Computed values

formula & symmetry & system & functional & result \\
\hline
monoclinic Fe3CoPt2 & P2/m & biaxial ε_∥ = -1.2%, (010) plane & DFT-PBEsol & density of states within about 0.2 eV of the Fermi level 0.593 states/eV per atom; spin polarisation near the Fermi level -37.12 %; largest spin moment on one atom 2.785 μB; mean in-plane stress, positive in tension -4.750 GPa \\
tetragonal Rb5RhSO2 & P4/mmm & - & DD-r2SCANH & net moment 0.2 μB per atom \\